Calculations on MoP3O9 (Cc) with r2SCAN+U yield a nearest neighbours (P–O) of 1.48 Å and a nearest neighbours (Mo–O) of 2.10 Å.

Calculations on NaSm2IrO6 (P21/c) with DFT-r2SCAN yield a field gradient Vzz (Na) of 1.04 ×10²¹ V/m², a field gradient's asymmetry (Na) of 0.43, a quadrupole coupling size (Na) of 2.62 MHz and a highest NQR line (Na) of 1.35 MHz.

With DFT-r2SCAN, we obtain for YCuSnSe3 (P21/m) a field gradient Vzz (Y) of -1.57 ×10²¹ V/m², a field gradient's asymmetry (Y) of 0.88, a field gradient Vzz (Cu) of 1.83 ×10²¹ V/m², a field gradient's asymmetry (Cu) of 0.33, a quadrupole coupling size (Cu) of 9.74 MHz and a highest NQR line (Cu) of 4.96 MHz.

With GW (G0W0 from r2SCAN), we obtain for Ca2NbMoO6 (C2/m) a theoretical band gap of 1.56 eV.